RPBE + Boltzmann transport with electron-phonon scattering run on rock salt YP (remark: the same calculation in r2SCAN missed its lab check) finished: resistivity due to electron-phonon scattering at 295 K = 30.9 uOhm cm, electron mean free path λ at 295 K, from the ρλ product and the phonon-limited resistivity = 25.1 nm